{"compound": "Hf4TlC3Bi", "space_group": "P3m1, no. 156", "method": "a learned potential, which relaxed it where DFT didn't", "relaxed volume (MLIP only) [Å³/atom]": 17.14, "MLIP formation energy of the MLIP-relaxed structure [eV atom⁻¹]": -0.798, "distance to the convex hull for the structure optimised solely with a machine-learnt potential [meV/atom]": 68}
{"compound": "Pd7InPo2", "space_group": "I4/mmm, no. 139", "system": "(001) facet", "method": "PET-MAD, on a structure that it relaxed and DFT didn't", "C adsorption energy from a machine-learned potential (structure relaxed with the same potential) [eV]": 4.12, "MLIP adsorption energy of CO (MLIP-relaxed structure) [eV]": -0.99, "ΔE_ads(C) − ΔE_ads(CO) (MLIP energies, MLIP-relaxed geometry) [eV]": 5.11}
{"compound": "AlSnTaO6", "space_group": "P42nm, no. 102", "method": "a learned potential, harmonic, on a structure that the potential relaxed and DFT didn't", "lowest Γ-point optical phonon frequency from a machine-learned potential (negative if imaginary) [cm^-1]": 80, "MLIP highest zone-center phonon frequency without the non-analytical correction [cm^-1]": 863, "lowest phonon frequency at cell-doubling wavevectors from a machine-learning potential (negative if imaginary) [cm^-1]": 61, "largest imaginary phonon frequency from a machine-learning potential (given as negative, 0 if none) [cm^-1]": 0, "upper limit of the phonon spectrum predicted by an ML potential [cm^-1]": 866, "MLIP-predicted mean phonon wavenumber [cm^-1]": 417}
{"compound": "GaTeCl", "space_group": "Pnnm, no. 58", "system": "(010) facet, against: Si", "method": "HSE06, with the vacuum from r²SCAN+rVV10", "IP (HSE06) [eV]": 7.04, "depth of the HSE06 conduction band minimum below the vacuum level [eV]": 4.01}
{"compound": "hexagonal cadmium hydroxide", "method": "r²SCAN+rVV10", "heat of formation [eV atom⁻¹]": -1.19, "measured": "formation enthalpy -561 kJ/mol (hexagonal, 298 K)"}
{"compound": "ZnRh3Te6", "space_group": "P-31m, no. 162", "system": "(0001) facet", "method": "learned potential, on a structure that it relaxed and DFT didn't", "C adsorption energy from a machine-learned potential (structure relaxed with the same potential) [eV]": 4.80, "MLIP adsorption energy of CH3 (MLIP-relaxed structure) [eV]": 0.43, "ΔE_ads(C) − ΔE_ads(CH3) (MLIP energies, MLIP-relaxed geometry) [eV]": 4.37}
{"compound": "Pb3Ti7O20", "space_group": "Cmmm, no. 65", "method": "r²SCAN+rVV10", "heat of formation [eV atom⁻¹]": -2.64}
{"compound": "Mg3PCl3", "space_group": "Pm-3m, no. 221", "method": "r²SCAN+rVV10", "cell volume per atom [Å³/atom]": 20.0}
{"compound": "YPd2Si2", "space_group": "I4/mmm, no. 139", "system": "(112) facet", "method": "r2SCAN", "work function [eV]": 4.34}
{"compound": "AuSn2", "space_group": "P63mc, no. 186", "method": "r²SCAN+rVV10", "density [g/cc]": 9.74, "decomposition energy (negative if stable) [meV/atom]": 65, "cohesive energy of the solid [eV atom⁻¹]": 3.62, "total density of states (TDOS) at EF [per eV per atom]": 0.47, "measured": "AuSn2 (ε, orthorhombic, Pbca): density 10.07 g/cm³"}
{"compound": "TaAu2", "space_group": "P4/nmm, no. 129", "method": "r2SCAN", "cell volume per atom [Å³/atom]": 17.6}
{"compound": "lithium peroxide", "space_group": "Fm-3m, no. 225", "system": "(311) facet", "method": "PBE", "surface formation energy [J m⁻²]": 0.39}
{"compound": "Cs2Mg2(SO4)3", "space_group": "P213, no. 198", "method": "r2SCAN", "ε∞ (r2SCAN)": 2.55}
{"compound": "Y2BrF5", "space_group": "P21/c, no. 14", "method": "r²SCAN+rVV10", "separation between the STH level and the top of the valence band [eV]": 2.44, "self-trapping energy EST of a hole [eV]": 0.89}
{"compound": "Ti3C2P2", "space_group": "P-3m1, no. 164", "method": "r2SCAN", "density [g/cc]": 4.34, "decomposition energy (negative if stable) [meV/atom]": 189, "cohesive energy of the solid [eV atom⁻¹]": 5.99, "total density of states (TDOS) at EF [per eV per atom]": 0.31}
{"compound": "SnO, doped with 10^17 cm⁻³ Na, grown at 400 °C with anion share 1", "method": "VASP (PBEsol with hybrid band edges)", "base-10 logarithm of the hole concentration per cm³": 17.00, "acceptor binding energy [eV]": 0.0606, "supersaturation expressed as a chemical potential difference [eV]": -0.175}
{"compound": "MoS2:Nb ([Nb] = 10^20.67 cm⁻³, growth temperature 1100 °C, anion share 0.85)", "method": "VASP (PBEsol)", "remark": "an upper limit", "base-10 logarithm of the compensating charge per cubic centimeter": 12}
{"compound": "FeAl2Te4", "space_group": "I-4, no. 82", "method": "r2SCAN", "maximum local magnetic moment [μB]": 3.37, "magnetization [T]": 0.00, "magnetic energy difference ΔE = E_other − EFM (lowest-energy other order) [meV per magnetic atom]": -5}
{"compound": "AgAlGeSe4", "space_group": "I-4, no. 82", "method": "a fit to the RPA's screening (on r²SCAN's bands)", "screening parameter μ [Å⁻¹]": 1.20}
{"compound": "RbNbB2O6", "space_group": "P-1, no. 2", "method": "r2SCAN", "heat of formation [eV atom⁻¹]": -2.66}
{"compound": "InSe:Cd ([Cd] = 10^17.7 cm⁻³, growth temperature 650 °C, anion share 1)", "method": "Our DFT code (r²SCAN)", "remark": "in holes, at the solubility limit", "doping limit in cm⁻³ (log10)": 17.44}
{"compound": "Si: silicon with 2 C and 1 O added, and 1 Si removed, structure e55f40", "method": "Our DFT code (PBEsol)", "energy difference ΔE with respect to the starting configuration [eV]": -0.65}
{"compound": "Li2Mg2AlP3", "space_group": "Imm2, no. 44", "method": "HSE06", "theoretical band gap [eV]": 2.18}
{"compound": "Y2Ni6In", "space_group": "I41/amd, no. 141", "system": "(001) facet, spin-restricted", "method": "r2SCAN", "work function [eV]": 4.10}
{"compound": "Cs2Ag2SnS4", "space_group": "Pccm, no. 49", "method": "r2SCAN", "cell volume per atom [Å³/atom]": 28.5}
{"compound": "ThGa2", "space_group": "I41/amd, no. 141", "method": "PBE", "magnetization M [μB per atom]": 0.00}
{"compound": "WS2:Ta ([Ta] = 10^19.2 cm⁻³, growth temperature 700 °C, anion share 0)", "method": "VASP (PBEsol with hybrid band edges)", "base-10 logarithm of the hole concentration per cm³": 17.83, "supersaturation expressed as a chemical potential difference [eV]": -0.539}
{"compound": "Mn2Co2NiSb2", "space_group": "P-4m2", "system": "(111) surface", "method": "RPBE", "DFT (RPBE) adsorption energy for H* [eV]": -0.52}
{"compound": "KNiAs", "space_group": "Pnma, no. 62", "system": "(103) facet", "method": "r2SCAN", "remark": "perhaps lowered by a distortion", "surface formation energy [J m⁻²]": 0.38}
{"compound": "RaBa3O4", "space_group": "Pm-3m", "method": "r2SCAN", "heat of formation [eV atom⁻¹]": -2.69}
{"compound": "CaNd8S9F8", "space_group": "P4/nmm, no. 129", "method": "r2SCAN", "remark": "4f levels left out", "theoretical direct band gap [eV]": 1.51}
{"compound": "NpRh2Ge2", "space_group": "I4/mmm, no. 139", "method": "r2SCAN", "cell volume per atom [Å³/atom]": 17.9}